Calculated properties

TiGeO4 (space group Cmmm), on the lattice of ZrGeO4; r2SCAN meta-GGA; hole mass (harmonic mean over directions): 1.813 m_e
Hf₃S₅Te (space group P31m); SG4; hole mass (harmonic mean over directions): 0.356 m_e
B2 CuTi (space group Pm3̄m); EAM (force field) (remark: without LO-TO splitting); highest zone-center phonon: 253 cm⁻¹
GaAlSe₂ (space group P6̄m2), -1% biaxial strain in the (0001) plane; PBEsol+D3(BJ); hole mass (harmonic mean over directions): 0.295 m_e; energy relative to the unstrained cell: 1.932 meV/atom; mean in-plane stress, positive in tension: -1.245 GPa
InAgTeSe (space group P2/m), on the lattice of YAgTeSe; DFT (PBEsol); density of states within about 0.2 eV of the Fermi level: 0.237 states/eV per atom
SrCd₂YTe₄ (space group Imma), Imma order with 62% unlike pairs; r2SCAN meta-GGA; volume: 31 Å³ per atom
InGa2NAs2 (space group P3m1); r2SCAN meta-GGA; calculated band gap: 0.0 eV
Hf2TiVO8 (space group Pmm2), -0.8% uniaxial strain along [010]; r2SCAN meta-GGA; volume: 12 Å³ per atom
In₃PAs₂ (space group I4̄m2); DFT (PBEsol); formation energy: -0.2 eV per atom
SrPS4 (space group P-1); WC (remark: doubtful); electron effective mass: 1.89 electron masses
Zr₂WTiTe₈ (space group C2/m); r2SCAN+rVV10; formation energy: -0.7 eV per atom
InAlTe₂ (space group Cm); HSE06 hybrid DFT; formation energy: -0.5 eV per atom
Au₂Pb₅ (space group R3̄m); r2SCAN+SOC; density of states within about 0.2 eV of the Fermi level: 0.490 states/eV per atom
CO2-III (space group Cmce), at 2 GPa; PBEsol+D3; hole mass (harmonic mean over directions): 2.268 m_e
Al₃Ga₃S₆TeSe₂ (space group Cm); HSE06 hybrid DFT; lattice constant a: 12.92 Å; lattice constant b: 11.15 Å; lattice constant c: 5.458 Å; density: 3.574 g/cm³; mean distance to the nearest neighbour: 2.321 Å; β of the conventional cell: 114.8 °
C12H12S4 (space group P21/c), at 0.5 GPa; r2SCAN+D3(BJ); lowest optical phonon at the zone centre (negative if imaginary): 21.07 cm⁻¹
MgZnAsH (space group R3̄m); r2SCAN meta-GGA; density: 4.472 g/cm³; mean distance to the nearest neighbour: 2.094 Å; lattice constant a: 4.044 Å; lattice constant c: 26.05 Å; mean distance from the Mg site to its 6 nearest neighbours: 2.597 Å
cubic TiLaO₃ (space group Pm3̄m); DFT (PBEsol); density of states within about 0.2 eV of the Fermi level: 0.396 states/eV per atom
thortveitite-type Sc₂Ge₂O₇; r2SCAN meta-GGA; volume: 13 Å³ per atom
TiTaMoCo (space group F-43m); MACE-MPA-0 (machine-learned potential); shear modulus (Hill average): 82.74 GPa; Young's modulus (Hill average): 219.0 GPa; elastic constant C11: 340.1 GPa; elastic constant C12: 139.8 GPa; elastic constant C44: 72.80 GPa; Poisson's ratio (Hill average): 0.323
BaCuF6 (space group R-3m); WC (remark: doubtful: it includes the strain energy of another functional's geometry); formation energy: -2.3 eV per atom
Ba3RhC3N3 (space group P63/m), +1.6% uniaxial strain along [11-20], other dimensions held; r2SCAN meta-GGA; hole mass (harmonic mean over directions): 1.497 m_e; energy relative to the unstrained cell: 1.263 meV/atom; uniaxial stress, positive in tension: 1.416 GPa
Al₈PAs₅Sb₂ (space group R3m); DFT (PBEsol); electron effective mass: 0.34 electron masses
HgPb3Se2Te2 (space group Cmmm), +2.4% biaxial strain in the (010) plane; TPSS (remark: doubtful); energy relative to the unstrained cell: 12.69 meV/atom
PtBi (space group P6₃/mmc), on the lattice of PtSb; r2SCAN+SOC (remark: doubtful); mean Fermi velocity: 8.069 10⁵ m/s
LaYScAlO₆ (space group R3), +0.8% biaxial strain in the (0001) plane; DFT-LDA; calculated band gap: 4.3 eV
SrFeAl₂ (space group Cmcm); DFT (PBEsol) (remark: not the ground state); density of states within about 0.2 eV of the Fermi level: 1.063 states/eV per atom; spin polarisation near the Fermi level: -42.23 %; shear modulus (Hill average): 30.82 GPa; Young's modulus (Hill average): 77.05 GPa; largest spin moment on one atom: 1.361 μB; Poisson's ratio (Hill average): 0.250
DyTlSe₂ (space group R3̄m); MACE-MPA-0 (machine-learned potential); volume: 30 Å³ per atom
BeZnSi₂As₄ (space group P1); MACE-MPA-0 (machine-learned potential); transverse speed of sound in a polycrystal: 2.943 km/s; elastic Debye temperature: 355.0 K
KNiO₆I (space group P312), +1.2% uniaxial strain along [0001]; vdW-DF-C09; electron effective mass: 2.78 electron masses
TiPt₂Se₃Te₃ (space group P31m); HSE06+D3(BJ) (remark: doubtful: it includes the strain energy of another functional's geometry); formation energy: -0.6 eV per atom
GaAs (space group Cmcm); OFR2; calculated band gap: 0.0 eV; vs experimental value: GaAs (sphalerite, F-43m): band gap 1.43 eV (at Γ)